At the r2SCAN+rVV10 level, one Ni atom on free-standing monolayer 1T-HfSe2 with one Se vacancy in the upper face (remark: not checked against measurements) shows a permeation barrier through the sheet from the upper side, relative to the adsorption site where the atom lands of 1.28 eV and an E_a for penetration of the sheet from below, from the landing site of 1.24 eV.
At the HSE06+rVV10 on r2SCAN+rVV10 geometries level, one Ca atom on a free-standing h-BN sheet, one layer thick, with a 21.8° grain boundary built from 5-7 dislocation cores with N-N bonds (remark: not checked against measurements) shows a permeation barrier through the sheet from the upper side, relative to the adsorption site where the atom lands of 3.38 eV and an E_a for penetration of the sheet from below, from the landing site of 4.23 eV.
According to r2SCAN+rVV10, one Ir atom on free-standing single-layer trigonal-prismatic (1H) MoS₂ with one top-face S vacancy, at 6% biaxial tensile strain (remark: not checked against measurements) has a permeation barrier through the sheet from the upper side, relative to the adsorption site where the atom lands of 1.10 eV and an E_a for penetration of the sheet from below, from the landing site of 0.80 eV.
According to RPBE on rev-vdW-DF2 geometries, one Mo atom on a free-standing pristine TaS₂ monolayer with the trigonal prismatic 1H structure (remark: not checked against measurements; a trap on the path costs more to leave) has a barrier to cross the sheet from its landing position of 2.14 eV.
At the rev-vdW-DF2 on r2SCAN+rVV10 geometries level, one Mo atom on free-standing intact monolayer h-BN under 4% biaxial tension (remark: not checked against measurements; assumes that the spin changes freely) shows a barrier to cross the sheet from its landing position of 3.76 eV.
According to rev-vdW-DF2 on r2SCAN+rVV10 geometries, one Ag atom on free-standing graphene with a six-atom hole (one ring) whose 6 rim atoms each carry one F (remark: not checked against measurements) has a barrier to cross the sheet from its landing position of 1.93 eV.
At the rev-vdW-DF2 on r2SCAN+rVV10 geometries level, a single O atom on freestanding graphene with one C monovacancy (remark: r2SCAN+rVV10 missed the one such barrier measured; the top is no saddle, but the path's highest minimum; only between two bound sites, not for getting free; leaving the opening costs more; partly strain, at r2SCAN+rVV10's lattice constant) shows an E_a for sheet penetration from the landing site of 0.00 eV.
According to HSE06+rVV10 on r2SCAN+rVV10 geometries, Ca single atom on pristine 1T-phase SnS₂ monolayer, free-standing (remark: not checked against measurements; a trap on the path costs more to leave) has a barrier to cross the sheet from its landing position of 2.12 eV.